[DD-PBE0 on HSE06 geometries] wurtzite GaN, Be at the Ga position complexed with Fe at the Ga position, charge -1, spin 5/2, about C1 symmetry, nucleus: Ga with 4 N at 1.95 Å, 3.17 Å from the atom with the most spin: CQ(⁶⁹Ga) = 2.50 MHz, site spin magnetisation (Voronoi-cell integration) = 0.009 electrons